Computed values

Crystal; Symmetry; Theory; Enthalpy of formation [eV atom⁻¹]
Rb4OI; Cmcm; r²SCAN+rVV10; -1.14